- amorphous InGaZnO4 of low density (4.75 g/cm³), O atom (bonded to 1 In, 1 Ga and 1 Zn; 3.24 Å from the defect) at interstitial H (charge -1; as a hydroxyl; nearest metals Zn at 2.4 Å, In at 2.7 Å, In at 2.8 Å, Zn at 2.9 Å and In at 2.9 Å): r²SCAN (remark: such values missed their lab check; a learned potential made the glass; metals trap two of the electrons, and in HSE06 such forms are almost never as stable as charge +1; includes a lasting rearrangement of the glass) C_Q (e²qQ/h) of ¹⁷O 3.86 MHz, electric-field-gradient (EFG) asymmetry η 0.17